| Compound | Symmetry | Method | Remark | Total magnetic moment per atom [μB/atom] |
|---|---|---|---|---|
| cubic PmPd2Pb | No. 225 | r²SCAN | 4f moments left out | 0.00 |
| RbBaSb | P63/mmc | r²SCAN | - | 0.00 |
| orthorhombic Na3AgTe2 | No. 72 | r²SCAN+rVV10 | - | 0.00 |
| SrCaAl2Nb2O10 | Pc | r²SCAN | - | 0.00 |
| hexagonal Pb6SiO8 | No. 186 | r²SCAN | - | 0.00 |
| tetragonal ZnGa2Te4 (zinc gallium telluride) | No. 121 | HSE | - | 0.00 |
| tetragonal Al28Si6P21 | No. 115 | r²SCAN | - | 0.00 |
| orthorhombic Ta8MoGa2Sn | No. 66 | GGA-PBEsol | - | 0.00 |
| TiPdSb | F-43m | r²SCAN | the magnetic order is undecided | 0.00 |
| rhombohedral Cs2Mo4O13 (cesium tetramolybdate) | No. 146 | r²SCAN+U | - | 0.00 |
| tetragonal Zr3SnO8 | No. 115 | HSE | - | 0.00 |
| Ti3ON3 | I-43m | r²SCAN | - | 0.00 |